L11 CoPt [R-3m], (10-10) surface plane, thickness t = 4.7 Å by PBE => surface energy per unit area 1.86 J m-2
Al1 As5 Ga4 [Cm], (0 1 0) surface plane, thickness t = 8.0 Å by HSE06@PBE => calculated bandgap 1.66 eV [experimental value: Al0.2Ga0.8As (alloy, F-43m): band gap 1.76 eV (film, low temperature, -400 mV bias, photocurrent onset)]
S1 Se1 W1 [R3m], 2D sheet, 2L by HSE06@PBE (remark: doubtful) => conduction band minimum below the vacuum level 4.41 eV
Cu (copper), Au_{Cu}, site fraction 1/27 by PBE => substitution energy -0.05 eV
Bi2Te3-type In2Te3 [R-3m], (11-20) surface, 8.6 Å film by PBEsol => conduction band minimum below the vacuum level 4.89 eV
sillimanite (Al2SiO5), V_{O}^× (next to 1 Si), 32-atom supercell, referenced to the pure elements by MACE-MPA-0 (machine-learned potential) => formation energy E_f 6.79 eV
wurtzite BP [P63mc], neutral B-on-P antisite, 36-atom cell by LDA => average nearest-neighbor outward relaxation at the defect site -0.133 Å, maximum host-atom displacement 0.141 Å
Ta1 W1 [Cmmm], (0 1 0) surface plane, thickness t = 13.9 Å by PBE => mean NN distance 2.762 Å, slab thickness between the outermost nuclei 11.57 Å, smallest interatomic separation 2.699 Å